Computed values

* SiH3SiH2* on Cl-precovered Rh(111), 4.0 Cl nm⁻², 1.01 nm² of surface per periodic cell: rev-vdW-DF2 (remark: a bond is so stretched that an adsorbate may be little more than its pieces; an adsorbed state may be short-lived) d(Si_ads–Rh_surf), shortest 2.28 Å, d(H_ads–Rh_surf), shortest 1.62 Å, longest intra-adsorbate Si-H bond length 1.78 Å, adsorbate Si–Si bond length 2.92 Å